Computed values

[r2SCAN meta-GGA] wurtzite GaN (space group P63mc), B on Ga's site next to a vacancy of N, charge +1, C3v symmetry, local vibrational mode: the 3rd highest of 5, mostly of atoms other than the defect's B, 2-fold degenerate, in a phonon gap: proportion of the vibrational mode's kinetic energy carried by an N neighbour 1.53 Å away from the B of the defect (greatest share of 3 such neighbours) = 0.28, fractional contribution to the mode's kinetic energy from the 2nd largest contributor of 3 nitrogen atoms 1.53 Å from the defect's boron = 0.28, kinetic energy distribution (KED) fraction for the 3rd most contributing of 3 N atoms located 1.53 Å from the defect B = 0.27
[r2SCAN meta-GGA] cubic Y2O3 (space group Ia-3), Al on Y's site next to Zr on Y's site, charge +1, C1 symmetry, local vibrational mode: the 2nd highest of 2 found about its light atoms, mostly of atoms other than the defect's Al (remark: the structure may be metastable in r2SCAN): modal KE fraction (O neighbour, 1.82 Å from defect Al) = 0.50, modal KE fraction (O neighbour, 1.81 Å from defect Al) = 0.15, fractional contribution of the defect's aluminum atom to the kinetic energy of the mode = 0.10, modal KE fraction (O neighbour, 1.91 Å from defect Al) = 0.09
[r2SCAN meta-GGA] diamond-cubic Ge, phosphorus–phosphorus defect pair (P_Ge–P_Ge), at the measured lattice, charge 0, D3d symmetry, local vibrational mode: the 2nd highest of 2, shared by the defect's P and P, 2-fold degenerate (remark: the cell may be too small; may depend on the cell's size and k-points): kinetic energy fraction of the mode localized on the 5th largest contributor of the 6 Ge neighbors at 2.35 Å from the defect P = 0.04, kinetic energy fraction of the mode localized on the 6th largest contributor of the 6 Ge neighbors at 2.35 Å from the defect P = 0.04
[r2SCAN meta-GGA] hexagonal La2O3 (space group P-3m1), aluminum–hafnium defect pair (Al_La–Hf_La), charge -1, C1 symmetry, local vibrational mode: the 2nd highest of 4 found about its light atoms: fractional contribution of the defect's aluminum atom to the kinetic energy of the mode = 0.44, modal KE fraction (O neighbour, 1.79 Å from defect Al) = 0.30, modal KE fraction (O neighbour, 1.78 Å from defect Al) = 0.21, vibration angle of the defect's Al atom with respect to the c-axis = 88 °
[r2SCAN meta-GGA] magnesium oxide (MgO) (space group Fm-3m), nitrogen–sodium defect pair (N_O–Na_Mg), charge +4, Cs symmetry, local vibrational mode: the highest of 3: fractional contribution of the defect's nitrogen atom to the kinetic energy of the mode = 0.69, mode kinetic energy fraction on O at 1.43 Å from the defect N atom (higher value of 2 such neighbors) = 0.11, proportion of the vibrational mode's kinetic energy carried by an O neighbour 1.43 Å away from the N of the defect (lesser share of 2 such neighbours) = 0.11, modal KE fraction (O neighbour, 1.47 Å from defect N) = 0.07, angle of the mode eigenvector to a ⟨111⟩ axis at the defect's nitrogen atom = 5 °